Calculated properties

With r2SCAN with spin-orbit coupling, we obtain for KZnSb (P63/mmc) a valence-band-edge spin splitting calculated with r²SCAN of 0.000 meV, a coefficient of the k-linear term in the valence-band-edge spin splitting calculated with r2SCAN of 0.00 eV Å, a r2SCAN Rashba fraction of the VBM spin texture of 0.00 %, a r²SCAN spin-splitting energy ΔE at the CBM of 0.000 meV and a coefficient of the k-linear term in the conduction-band-edge spin splitting calculated with r2SCAN of 0.00 eV Å.

With r2SCAN with spin-orbit coupling, we obtain for Bi2CaMg2 (No. 164) a valence-band-edge spin splitting calculated with r²SCAN of 0.000 meV, a coefficient of the k-linear term in the valence-band-edge spin splitting calculated with r2SCAN of 0.00 eV Å, a r2SCAN Rashba fraction of the VBM spin texture of 0.00 %, a r²SCAN spin-splitting energy ΔE at the CBM of 0.000 meV and a coefficient of the k-linear term in the conduction-band-edge spin splitting calculated with r2SCAN of 0.00 eV Å.